Simulation summary

AuIn2 (space group R-3m) was studied in DFT-LDA, where its density of states N(E) averaged over approximately E$_F$ ± 0.2 eV equals 0.399 states/eV per atom and its mean carrier speed at the Fermi energy equals 12.01 10⁵ m/s. Ta$_2$GeSi$_3$ (space group P4/nmm, #129) was studied in WC (remark: doubtful: it includes the strain energy of another functional's geometry), where its formation energy from the elements equals -0.4 eV atom⁻¹. CoSbTe (space group P213) was studied in r²SCAN, where its formation energy from the elements equals -0.1 eV atom⁻¹. InGaAl2O6 (space group R-3) (uniaxially strained by -0.5% along [0001]) was studied in HISS, where its theoretical smallest valence-to-conduction band gap at the same k-point equals 6.355 eV.